{"formula": "LiTiO2", "sg": "I4_1/amd", "xc": "r2SCAN", "bulk modulus B [GPa]": 174}
{"formula": "CoPd2Se2", "sg": "Ibam", "xc": "r2SCAN", "bulk modulus B [GPa]": 109}
{"formula": "CuMgMnGaO4", "sg": "I-4", "xc": "r2SCAN+U", "bulk modulus B [GPa]": 128}
{"formula": "Li3WO4(OH)", "sg": "P-1", "xc": "r2SCAN", "bulk modulus B [GPa]": 70}
{"formula": "Co2PtSn", "sg": "I-4m2", "xc": "r2SCAN", "bulk modulus B [GPa]": 153}
{"formula": "Mg2(CH2O2N)(BO3)", "sg": "P2_1", "xc": "r2SCAN+rVV10", "bulk modulus B [GPa]": 26}
{"formula": "LiMgCr6GaC3", "sg": "Ama2", "xc": "r2SCAN", "bulk modulus B [GPa]": 93}
{"formula": "Heusler Ir2MnAl", "xc": "r2SCAN", "bulk modulus B [GPa]": 237}